Simulation summary

We ran r2SCAN on a Zn atom (bonded to 4 O; 2.84 Å from the defect) at interstitial H (charge +1; as a hydroxyl; nearest metals Zn at 2.6 Å, Ga at 2.7 Å, In at 2.7 Å, Zn at 2.7 Å and Zn at 2.8 Å) in non-crystalline InGaZnO₄ formed by cooling at 270 kelvin per picosecond (remark: not checked against measurements; a learned potential made the glass; without the cell's charged background, about 0.2 eV higher per unit of positive charge; with the core hole its sign may differ) and found that its initial-state Zn 1s binding energy relative to the average for zinc in the defect-free film is -0.40 eV and its Zn 1s binding energy shift in the initial-state approximation, relative to the same atom without the defect is 0.01 eV.